Simulation summary

Compound	Method	Result
9 µm of 2H-BP, doped to 2e15 cm⁻³	PBE bands corrected to HSE06 with PBE electron-phonon scattering, in energy-diffusion and device equations	breakdown voltage 617 V; peak field at breakdown 0.867 MV/cm
6 um, 1E16/cm3 doped 3C-SiC drift region	Quantum ESPRESSO (PBE)	breakdown voltage 353 V; peak field at breakdown 1.11 MV/cm; field at which electrons ionise 10⁴ times per cm 1.01 MV/cm; electrons' drift velocity at breakdown 1.48 10⁷ cm/s
10-micron film of diamond-structure carbon containing 2 × 10¹⁵ dopants per cm³	Quantum ESPRESSO (PBE)	breakdown voltage 2110 V; electrons' drift velocity at breakdown 1.72 10⁷ cm/s; holes' ionisation threshold 6.30 eV
10 µm wurtzite AlGaN₂ layer with a doping concentration of 2.3×10¹⁶ cm⁻³	Quantum ESPRESSO (PBE)	breakdown voltage 1170 V; peak field at breakdown 3.34 MV/cm; log10 of the tunnelling current at breakdown -3.82 A/cm²; holes' ionisation threshold 3.90 eV